With r2SCAN + spin-orbit coupling, we obtain for CsRbSb2Se4 in C2 a valence spin splitting of 0.00 meV and a conduction spin splitting of 9 meV. Calculations on Y2(CN2)NI in Cmmm, no. 65 with r2SCAN + spin-orbit coupling yield a valence spin splitting of 0.00 meV, a valence spin splitting coefficient α of 0.00 eV Å, a conduction spin splitting of 0.00 meV and a conduction spin splitting coefficient α of 0.00 eV Å. With r2SCAN + spin-orbit coupling, we obtain for Hg3GeSe2F6 in P-3m1, no. 164 a valence spin splitting of 0.00 meV, a valence spin splitting coefficient α of 0.00 eV Å, a conduction spin splitting of 0.00 meV and a conduction spin splitting coefficient α of 0.00 eV Å. With r2SCAN + spin-orbit coupling, we obtain for K3IrF6 in P21/c, no. 14 a valence spin splitting of 0.00 meV, a valence spin splitting coefficient α of 0.00 eV Å, a conduction spin splitting of 0.00 meV and a conduction spin splitting coefficient α of 0.00 eV Å. Calculations on KLiCuBr3 in C2/m, no. 12 with r2SCAN + spin-orbit coupling yield a valence spin splitting of 0.00 meV, a valence spin splitting coefficient α of 0.00 eV Å, a conduction spin splitting of 0.00 meV and a conduction spin splitting coefficient α of 0.00 eV Å. Calculations on TlCo3O6 in C2/m, no. 12 with r2SCAN + spin-orbit coupling yield a valence spin splitting of 0.00 meV, a valence spin splitting coefficient α of 0.00 eV Å, a conduction spin splitting of 0.00 meV and a conduction spin splitting coefficient α of 0.00 eV Å. Calculations on C6H5Br3Se in C2/c, no. 15 with r2SCAN + spin-orbit coupling yield a valence spin splitting of 0.00 meV, a valence spin splitting coefficient α of 0.00 eV Å, a conduction spin splitting of 0.00 meV and a conduction spin splitting coefficient α of 0.00 eV Å. With r2SCAN + spin-orbit coupling, we obtain for C19H17ClO2 in P-1, no. 2 a valence spin splitting of 0.00 meV, a valence spin splitting coefficient α of 0.00 eV Å, a conduction spin splitting of 0.00 meV and a conduction spin splitting coefficient α of 0.00 eV Å. With r2SCAN + spin-orbit coupling, we obtain for Li2YReN4 in C2, no. 5 a valence spin splitting of 10 meV and a conduction spin splitting of 53 meV. With r2SCAN + spin-orbit coupling, we obtain for Ca2AsH in P4/nmm, no. 129 a valence spin splitting of 0.00 meV, a valence spin splitting coefficient α of 0.00 eV Å, a conduction spin splitting of 0.00 meV and a conduction spin splitting coefficient α of 0.00 eV Å. With r2SCAN + spin-orbit coupling, we obtain for BaBi2F12 in P1, no. 1 a valence spin splitting of 13 meV, a valence spin splitting coefficient α of 0.06 eV Å and a conduction spin splitting of 0.00 meV. With r2SCAN + spin-orbit coupling, we obtain for KGaF4 in Pnma a valence spin splitting of 0.00 meV, a valence spin splitting coefficient α of 0.00 eV Å, a conduction spin splitting of 0.00 meV and a conduction spin splitting coefficient α of 0.00 eV Å. Calculations on RbLi2AsI6 in R-3, no. 148 with r2SCAN + spin-orbit coupling yield a valence spin splitting of 0.00 meV, a valence spin splitting coefficient α of 0.00 eV Å, a conduction split off energy of 0.14 eV, a conduction spin splitting of 0.00 meV and a conduction spin splitting coefficient α of 0.00 eV Å. Calculations on LaBiO3 in Pnma with r2SCAN + spin-orbit coupling yield a valence spin splitting of 0.00 meV, a valence spin splitting coefficient α of 0.00 eV Å, a conduction spin splitting of 0.00 meV and a conduction spin splitting coefficient α of 0.00 eV Å. With r2SCAN + spin-orbit coupling, we obtain for germanium monosulfide in Fddd, no. 70 a valence spin splitting of 0.00 meV, a valence spin splitting coefficient α of 0.00 eV Å, a conduction spin splitting of 0.00 meV and a conduction spin splitting coefficient α of 0.00 eV Å. With r2SCAN + spin-orbit coupling, we obtain for LiHfIrSi in F-43m, no. 216 a valence spin splitting of 50 meV, a valence spin splitting coefficient α of 0.34 eV Å, a conduction spin splitting of 0.00 meV and a conduction spin splitting coefficient α of 0.16 eV Å. With r2SCAN + spin-orbit coupling, we obtain for RbCdScCl6 in P-31c a valence spin splitting of 0.00 meV, a valence spin splitting coefficient α of 0.00 eV Å, a conduction spin splitting of 0.00 meV and a conduction spin splitting coefficient α of 0.00 eV Å. Calculations on Rb2Pb(SeO3)2 in R-3m, no. 166 with r2SCAN + spin-orbit coupling yield a valence spin splitting of 0.00 meV, a valence spin splitting coefficient α of 0.00 eV Å, a conduction spin splitting of 0.00 meV and a conduction spin splitting coefficient α of 0.00 eV Å. Calculations on CeGaSbO6 in P-31c with r2SCAN + spin-orbit coupling yield a valence spin splitting of 0.00 meV, a valence spin splitting coefficient α of 0.00 eV Å, a conduction spin splitting of 0.00 meV and a conduction spin splitting coefficient α of 0.00 eV Å. Calculations on C15H13N3OS2 in P-1, no. 2 with r2SCAN + spin-orbit coupling yield a valence spin splitting of 0.00 meV, a valence spin splitting coefficient α of 0.00 eV Å, a conduction spin splitting of 0.00 meV and a conduction spin splitting coefficient α of 0.00 eV Å. Calculations on C6H2N3O7Tl in P21/c, no. 14 with r2SCAN + spin-orbit coupling yield a valence spin splitting of 0.00 meV, a valence spin splitting coefficient α of 0.00 eV Å, a conduction spin splitting of 0.00 meV and a conduction spin splitting coefficient α of 0.00 eV Å. Calculations on VIrCuGa in F-43m with r2SCAN + spin-orbit coupling yield a valence spin splitting of 9 meV, a valence spin splitting coefficient α of 0.17 eV Å and a conduction spin splitting of 0.00 meV. Calculations on Sr2OI2 in Ibam, no. 72 with r2SCAN + spin-orbit coupling yield a valence spin splitting of 0.00 meV, a valence spin splitting coefficient α of 0.00 eV Å, a conduction spin splitting of 0.00 meV and a conduction spin splitting coefficient α of 0.00 eV Å. Calculations on Tl2CdCl4 in Pbam, no. 55 with r2SCAN + spin-orbit coupling yield a valence spin splitting of 0.00 meV, a valence spin splitting coefficient α of 0.00 eV Å, a conduction spin splitting of 0.00 meV and a conduction spin splitting coefficient α of 0.00 eV Å.